When YCo [Cmcm] (uniaxial strain ∥ [100]: -2%) is calculated with r2SCAN, the maximum first-shell bond length around yttrium is 3.130 angstrom and the mean lateral strain ε_lat is 0.818 %. We ran GFN1-xTB (tight binding) on SiGeC2 [P3m1] (under an applied pressure of 2 GPa) and found that its me* is 0.78 m_0. We ran PBEsol on Ag4SiCO6 [Pm] and found that its E_f is -1.06 eV atom⁻¹. When AuCu5 [Pmmn] (uniaxial strain ∥ [001]: -0.75%) is calculated with PET-OMat-S (machine-learned potential), the strain-induced change in total energy is 0.248 meV per atom and the uniaxial normal stress (compression negative) is -0.827 GPa. When TiIrGe [Pnma] is calculated with LAK, the density of states within about 0.4 eV of the Fermi energy is 0.627 states/eV per atom. When LuGaCl6 [C2] (lattice fixed to that of InGaCl6) is calculated with r2SCAN+D3(BJ), the computed VBM–CBM gap is 4.14 eV. We ran SevenNet-0 (machine-learned potential) on RuAgF6 [P-31c] and found that its E_f is -1.56 eV atom⁻¹. When a 2D sheet of Hf3TiS8 (biaxial in-plane strain ε = -3%) is calculated with PBEsol, the strain-induced change in total energy is 21.50 meV per atom and the mean in-plane stress (σxx + σyy)/2 (negative in compression) is -3.376 N/m.